Calculated properties

- one Se atom on free-standing single-layer 1H-MoS2 bearing one top-face O-for-S substitution: transition-state theory on HSE06-D3(BJ) on r2SCAN+rVV10 geometries (remark: not checked against measurements; bonds of the sheet break open; new bonds form within the sheet; the atom probably desorbs more easily than it passes; rough, by a factor of ten or more; no tunnelling) log10(k / s⁻¹) for passage through the sheet from the landing site on approach from above, 25 °C -97.3, log10(k / s⁻¹) for passage through the sheet from the landing site on approach from above, 400 °C -36.5
- one H atom on free-standing pristine monolayer 1H-MoS2: transition-state theory on rev-vdW-DF2 on r2SCAN+rVV10 geometries (remark: not checked against measurements; the atom probably desorbs more easily than it passes; rough, by a factor of ten or more; no tunnelling) log10 of the hopping rate in 1/s over the barrier through the sheet, from the landing position at 25 °C -1.6, log10 of the hopping rate in 1/s over the barrier through the sheet, from the landing position at 400 °C 6.6